DFT results

1. In₂Sb₂S₃Te₃ in R3m, No. 160, P incorporated on the S sublattice (PS) (site 3 of 3), 1-in-12 replacement: TM (remark: doubtful: it includes the strain energy of another functional's geometry) energy of substitution 1.75 eV
2. AuCu3 in I4/mmm, neutral Cu vacancy (site 1 of 2), 32-atom cell, Cu-rich: r²SCAN+SOC formation enthalpy 0.86 eV
3. K₆O₂Se in P3̄1m, No. 162, (112̄0) surface, 10.3 Å thin film: HSE surface energy 0.27 J m-2
4. MgSc₃Ir₂ in P4/mmm, No. 123, (110) surface, 6.6 Å thin film: HSEsol+SOC theoretical VBM–CBM gap 0.00 eV